Computed values

According to HSE06 hybrid DFT, the (100) surface plane of Y$_{2}$AuSi$_{2}$ (P4/mbm) (thickness t = 10.2 Å) has a density of states within about 0.2 eV of the Fermi energy of 0.319 states/eV per atom.